## LaScNiS3 [P2_1/m], (010) surface plane, 5.6 Å thick
r2SCAN+rVV10 results
ionization potential (IP): 3.80 eV

## half-Heusler VRuSb [F-43m], (110) surface plane, 6.3 Å thick
HISS results
ionization potential (IP): 4.60 eV

## RbKAuAs [Ama2], (110) surface plane, 9.7 Å thick
vdW-DF3-opt1 results
ionization potential (IP): 2.00 eV

## InSbS2Se [P21/m], sheet, 2 layers
HSEsol results
ionization potential (IP): 6.26 eV

## V2Ti2O7 [C2/m], (010) surface plane, 12.8 Å thick
HSE06 results
ionization potential (IP): 5.66 eV

## GdVO4, (100) thin film, thickness t ≈ 7 Å
PBEsol results
ionization potential (IP): 7.28 eV

## CaO [P63/mmc], (10-11) surface, 8.3 Å film
LDA results
ionization potential (IP): 5.51 eV

## KZn4P3 [R-3m], (11-20) surface plane, 10.0 Å thick
HSE06 results
ionization potential (IP): 4.60 eV

## SrGeF6 [Fm-3m], (110) surface plane, 11.9 Å thick
r2SCAN+SOC results
ionization potential (IP): 8.52 eV

## W2Mo3Se10, S substituting for Se (site 2 of 5) in a sheet, 1 in 20
LDA results
ionization potential (IP): 5.68 eV

## NaTmS2O8 [P2_1/m], (010) surface plane, 10.3 Å thick
PBEsol results
ionization potential (IP): 7.02 eV

## CaHgO2 [P6_3/mmc], (11-20) surface plane, 5.3 Å thick
r²SCAN results
ionization potential (IP): 4.69 eV